DFT results

Calculations on the C54 TiSi2(001)/TiSi2(001) interface with 6.8 N atoms/nm² (bottom first and top last, parallel alignment of close-packed rows, a-axis shortest, c-axis longest) with RPBE (remark: the same calculation in r2SCAN missed its lab check; an idealized interface) yield a W_sep (weakest cleavage plane) of 1.70 J/m².
With ωB97M-V//r2SCAN+rVV10, we obtain for the reaction Mo(CO)6 → Mo(CO)5* + CO at a full inhibitor layer of acetic acid (bound by AcOH + OH* → C2H3O2* + H2O; 3.4 per nm²), less one molecule per cell, on amorphous SiO2 with 4.1 OH per nm² (1.45 nm² cell) (remark: not checked against measurements; one patch of a glass that a learned potential made; the slab has a lower form) a ΔE_TS (vs. separated reactants) of 0.57 eV, a barrier height measured from the adsorbed state of 1.25 eV, a ΔE_TS = E_TS(with inhibitor) − E_TS(without inhibitor), best site on each surface of 0.36 eV, a reaction energy to the adsorbed products, relative to the separated reactants of 0.21 eV and an energy of the separated products relative to the separated reactants of 0.42 eV.
With HSE06 on r2SCAN geometries, we obtain for a Zn atom (neighbours O at 1.85, 1.93, 2.00 and 2.11 Å; nearest metal Ga at 2.74 Å; 2.32 Å from the defect) at interstitial H (charge +1; as a hydroxyl; nearest metals Zn at 2.3 Å, In at 2.5 Å, In at 2.6 Å, Ga at 2.8 Å and Zn at 3.0 Å) in InGaZnO4 in the amorphous phase (remark: such values missed their lab check; a learned potential made the glass; the sign means little, as η is near 1) a ⁶⁷Zn quadrupolar coupling constant C_Q of -32.5 MHz and an electric-field-gradient (EFG) asymmetry η of 0.99.
Calculations on an O atom (bonded to 4 In; 3.92 Å from the defect) at interstitial H (charge +1; as a hydroxyl; nearest metals In at 2.4 Å, In at 2.4 Å, In at 2.8 Å, In at 2.9 Å and In at 3.3 Å) in In2O3 in the amorphous phase with r²SCAN (remark: not checked against measurements; a learned potential made the glass; without the cell's charged background, about 0.2 eV higher per unit of positive charge; with the core hole its sign may differ) yield an O 1s binding energy shift in the initial-state approximation, relative to the O mean in the pristine film of 0.32 eV and an O 1s BE shift (initial state only, same atom, defective minus pristine) of 0.10 eV.
With HSE06 + transition-state theory with a kT/h prefactor, we obtain for three-coordinated Si defect (2 × N, 1 × O neighbors) near the interface of Si(001) with Si2N2O (3.5 Å into the amorphous Si2N2O from interface 1, total charge 0, reaction: Si• + HF → Si-F + H) (remark: one path at one site in one model; the released atom ends up bonded, not free; an end point may not be fully relaxed; not checked against measurements) a lg(k_f/s⁻¹), ZPE-corrected, at 125 °C of 2.7, a lg(k_f/s⁻¹), ZPE-corrected, at 400 °C of 7.1, a log10 of the reverse-reaction rate per second with zero-point vibrational energy correction, 125 °C of -6.0 and a log10 of the reverse-reaction rate per second with zero-point vibrational energy correction, 400 °C of 2.0.
Calculations on an O atom (bonded to 3 In and 1 Zn; 3.01 Å from the defect) at an O vacancy (charge +2; the missing O was bonded to 1 Ga and 2 Zn; nearest metals Zn at 1.9 Å, Zn at 2.1 Å, Ga at 2.6 Å, Ga at 3.1 Å and Zn at 3.2 Å) in amorphous In-Ga-Zn-O (In:Ga:Zn = 1:1:2) with LAK on r2SCAN geometries (remark: such values missed their lab check; a learned potential made the glass) yield a C_Q (e²qQ/h) of ¹⁷O of 3.16 MHz.
With CCSD(T)//ωB97X-D3(BJ), we obtain for the gas-phase dissociative electron attachment e⁻ + Te(SMe)2 → Te(SMe) + SMe⁻ (remark: not checked against measurements) an E_th (thermochemical, 0 K) of 0.31 eV.
Calculations on CH3CHCHC adsorbed on Al-terminated γ-TiAl(110) with rev-vdW-DF2 yield a nearest surface Ti distance from adsorbate C of 2.08 Å, a nearest surface Al distance from adsorbate C of 2.08 Å, a longest C–C bond in the adsorbed species of 1.49 Å and a d_C–H of the adsorbed species of 1.10 Å.
With TASK on r2SCAN+rVV10 geometries, we obtain for a shorted capacitor of polar (Pca21) Hf0.5Zr0.5O2 (001) between W(110) electrodes (8 cation planes thick, ordered alloy, bcc W strained to fit the film, abrupt single-domain model, polarization counted from cubic fluorite, with Al in place of all the outermost cations and 1/2 O removed for each outermost cation at its top interface) (remark: not checked against measurements; such voltages were far off in lab checks, mostly with the wrong sign) a built-in voltage V_bi (top minus bottom electron barrier, D = 0) of 0.16 V.
Calculations on Al substituting for Sc at the coincidence interface of Al3Sc(111) with N-terminated TiN(111) (minimum-energy site, 1 antisite/0.87 nm², supercell matching 1:4 surface cells, rotation θ = 0°, ε(TiN) = -3.4%, -3.4%) with r²SCAN (remark: an idealized interface, with no sites tried inside the TiN) yield a shortest Al-N bond length at the antisite atom of 1.96 Å, a Bader charge of the Al antisite of 1.77 e, a Hirshfeld local moment of the Al antisite of 0.00 Bohr magnetons and a V_Voronoi of the Al antisite atom of 12.1 Å3.
Calculations on SiHSiH adsorbed on Ru(10-15) with rev-vdW-DF2 (remark: this method missed its lab check; an adsorbate has partly split) yield an E_f (vs. SiH4(g), H2(g)) of -4.89 eV.
Calculations on a Zn atom (neighbours O at 1.88, 1.94 and 2.04 Å; H at 1.68 Å; nearest metal Zn at 2.76 Å; 1.68 Å from the defect) at an O vacancy holding one H (charge 0; as H on metal; the missing O was bonded to 2 Ga and 1 Zn; nearest metals Ga at 1.6 Å, Ga at 2.0 Å, Zn at 2.2 Å, Ga at 3.3 Å and Ga at 3.5 Å) in amorphous Ga-Zn-O with Ga:Zn = 1:1 with LAK on r2SCAN geometries (remark: not checked against measurements; a learned potential made the glass; it may ionize in a larger cell; the isotropic part lacks core polarization; this form is never the stable one in HSE06) yield a ⁶⁷Zn Fermi contact coupling constant of 56.5 MHz, a ⁶⁷Zn hyperfine tensor eigenvalue closest to zero of 52.1 MHz, a ⁶⁷Zn hyperfine principal value (intermediate in magnitude) of 53.5 MHz and a largest-magnitude principal component of the zinc-67 hyperfine interaction of 63.9 MHz.
With r2SCAN-D4//ωB97X-D3(BJ), we obtain for the gas-phase ion-pair formation e⁻ + MoCp2F → MoCpF⁺ + Cp⁻ + e⁻ (remark: not checked against measurements) an E_th (thermochemical, 0 K) of 8.14 eV.
With DD-r2SCAN, we obtain for S on the O site (S_{O}) in alpha-Al2O3 (μ_tot(q = +3) = 1 μB, μ_tot(q = +2) = 0 μB, q = +2 in a metastable atomic configuration) (remark: it has rearranged away from the named sites; one charge is never the lowest (negative U); one vibration describes it poorly; the carrier changes its orbital on the way; such barriers missed their lab check, and real ones can be far lower) a Marcus-theory energy barrier to electron capture, initial charge +3 of 2.37 eV.
Calculations on a free pair of neutral argon and nickel atoms (lowest state identified, atoms colliding head-on, vs. initial relative kinetic energy) with scalar-relativistic MP2 (remark: not checked against measurements) yield a r_min at 30 eV of 1.153 Å, a r_min at 100 eV of 0.898 Å, a r_min at 300 eV of 0.693 Å, a r_min at 1000 eV of 0.4947 Å and a r_min at 3000 eV of 0.3299 Å.
With optB88-vdW//rev-vdW-DF2, we obtain for the reaction Ir(chd)* → Ir* + chd* on Ir(211) (chd: 1,3-cyclohexadiene) (remark: this method puts whole depositions too far uphill) a ΔE_r (each adsorbed species calculated separately) of -0.10 eV.
With PBEsol (partly with r2SCAN force constants) + T-matrix and Boltzmann transport, we obtain for interstitial Mg in wurtzite AlN (space group P63mc) (charge +2, no free-carrier scattering, 1e20 defects/cm³, averaged over directions) (remark: the same calculation in r2SCAN missed its lab check on dopants that give free carriers; the defect's scattering is probably a little low) a κ_ph at T = 200 K of 262 W m-1 K-1, a κ_ph at T = 400 K of 122 W m-1 K-1 and a κ_ph at T = 600 K of 83.4 W m-1 K-1.
Calculations on dissociative electron capture by RhH(PF3)4 in the gas phase giving RhH(PF3)3 + PF3⁻ with r2SCAN-D4//ωB97X-D3(BJ) (remark: not checked against measurements) yield an E_th (thermochemical, 0 K) of 1.65 eV.
Calculations on HfCl4 adsorbed on a full inhibitor layer of pyrrole (bound by pyrrole + OH* → C4H4N* + H2O; 3.3 per nm²), less one molecule per cell, on amorphous HfO2 with 6.7×10¹⁴ OH/cm² (1.19 nm² supercell) with transition-state theory on ωB97M-V//r2SCAN+rVV10 (remark: not checked against measurements; one patch of a glass that a learned potential made; with estimated vibrations) yield an E_a(molecular desorption, 250 °C) in the Arrhenius rate law of 2.43 eV, a log10 of the molecular desorption rate constant in s⁻¹ at 150 °C of -11.6, a log10 of the molecular desorption rate constant in s⁻¹ at 250 °C of -6.0 and a log10 of the molecular desorption rate constant in s⁻¹ at 350 °C of -2.3.
With r2SCAN+rVV10, we obtain for an unsupported 8-cation-layer (011) slab cleaved from ferroelectric o-ZrO2 (Pca21) (polarization axis c, -3% applied biaxial strain, 1 OH⁻ bound to the positively poled surface and as many H⁺ to the negatively poled one per 36 Å² cell) (remark: not checked against measurements; it may have no barrier to the lower form; rough, as the bare film leaves this phase; only metastable) a total-energy change per pair of compensating surface charges, relative to the bare film, with H2O consumed (negative if favored) of -0.785 eV.
With ωB97M-V/SMD//B3LYP-D4 with no outer waters, we obtain for the aqueous conversion of [MoO2(OH)2(H2O)] (distorted trigonal bipyramidal, singlet) to [MoO2(OH)2] (tetrahedral, singlet) (water gained or lost referenced to the liquid) (remark: not checked against measurements) a change in standard Gibbs free energy at 25 °C of -6.1 kJ/mol.
Calculations on the band of the Si-N stretch of NH2 bonded to Si (mixed with the motion of the slab's own bonds; one mode per cell) at the reacting site after the step N-H* + SiMe2(NMe2)2 → N-SiMe(NMe2)2* + CH4 on β-Si3N4(0001) with NH2 and NH coverages of 6.0 and 6.0 nm⁻² (cell area 1.5 nm²) with PBEsol (remark: such values missed their lab check in r2SCAN+rVV10; the product may have lower forms) yield a ν̃_harm of 836 cm-1.
With r2SCAN+rVV10, we obtain for one He atom in organosilicate glass (SiCOH) with CH3/Si = 1 (Si22C22O33H66 model) (at the bottleneck in one periodic cell, closest contact 2.23 Å between He of the gas and H of the glass, opening centred 1.73 Å from the nearest atom of the undisturbed structure) (remark: not checked against measurements; the glass is a bond-switching model) an energy barrier for permeation from the gas phase to the highest saddle point on the most favourable path through the glass of 0.07 eV, an overall diffusion barrier along the optimal minimum-energy path (MEP) through the glass, referenced to the lowest-energy site of 0.10 eV and a zero-point contribution to the permeation barrier of 0.02 eV.
With HSE06 ΔSCF on r2SCAN geometries, we obtain for the F–Bi complex (F_{i}–Bi_{Si}) in diamond cubic Si (space group Fd-3m) (charge 0, atom: F with 1 Si at 1.73 Å, part of the defect) (remark: such values missed their lab check, which had only other elements; one k-point can split like atoms by about 0.3 eV) a F 1s core-level binding energy shift relative to interstitial F in charge state +1 of -3.34 eV.
With LAK ΔSCF on r2SCAN geometries, we obtain for an In atom (neighbours O at 2.19, 2.19, 2.22, 2.25 and 2.31 Å; H at 1.75 Å; nearest metal Zn at 2.94 Å; 1.75 Å from the defect) at interstitial H (charge -1; as H on metal; nearest metals In at 1.8 Å, Ga at 2.2 Å, Ga at 2.7 Å, Zn at 3.1 Å and In at 3.1 Å) in amorphous In-Ga-Zn oxide (In:Ga:Zn = 1:2:1) (remark: not checked against measurements; a learned potential made the glass; usually not the lowest form at this charge; without the cell's charged background, about 0.2 eV higher per unit of positive charge) a ΔBE(In 3d) relative to the In mean in the defect-free film of -0.18 eV.
Calculations on gaseous TeH(tBu) (name: (tert-butyl)hydridotellurium) with ωB97M-V//ωB97X-D3(BJ) (remark: not checked against measurements) yield a vertical IE of 8.04 eV, an ionization energy (adiabatic) of 7.98 eV and an adiabatic electron affinity (AEA) with the anion as a loose complex of fragments of 0.24 eV.
Calculations on gaseous RuH2(CO)⁺ (doublet, rearranged, cation of: carbonyldihydridoruthenium) with PBE0-D3(BJ)//ωB97X-D3(BJ) (remark: a ground state's spin is unsure) yield an electronic energy difference E(quartet) − E(doublet) of 0.04 eV.
Calculations on W on Si's site in W5Si3 (space group I4/mcm) (the 8h Si site) with RPBE + defect scattering theory (remark: not checked against measurements; spin-orbit coupling would change it) yield an average residual resistivity per at.% over crystal directions, dilute limit of 56.6 μΩ cm per at.%.
Calculations on an O atom (bonded to 3 In at 2.09 to 2.17 Å) in amorphous In-Ga-Zn-O (In:Ga:Zn = 3:2:1) (quenched structure 1, no defects) with r²SCAN (remark: such values missed their lab check; a learned potential made the glass) yield a C_Q (e²qQ/h) of ¹⁷O of 3.47 MHz and an electric-field-gradient (EFG) asymmetry η of 0.87.
Calculations on a TiO2/HfO2 superlattice (rutile phase, (101) stacking) (P21/c phase, 2/1 stacking of cation planes, no applied stress, in the undistorted rutile frame) with PBEsol on r2SCAN+rVV10 geometries (remark: this method missed its lab check; the rutile cell can't hold a distortion that may lower it) yield an ion-clamped dielectric constant in the a direction of 6.22, a high-frequency dielectric constant along b of 6.35 and a cc component of the high-frequency dielectric tensor ε_∞ of 7.20.
With r2SCAN+rVV10//rev-vdW-DF2, we obtain for the reaction Mo(PhEt)2* + O* → Mo(PhEt)* + cyclo[C(CH2CH3)CHCH(O)CHCHCH]* on Mo(111) (PhEt: ethylbenzene) (remark: this method puts whole depositions too far uphill) a ΔE_r (each adsorbed species calculated separately) of -2.95 eV.
With RPBE//rev-vdW-DF2, we obtain for the reaction SiH4* → SiH3* + H* on Ni/Si-terminated NiSi(111) precovered with 1.9 acac per nm² (1.54 nm² cell, acac: acetylacetonate) (remark: not checked against measurements) a ΔE_r (each adsorbed species calculated separately) of -0.96 eV.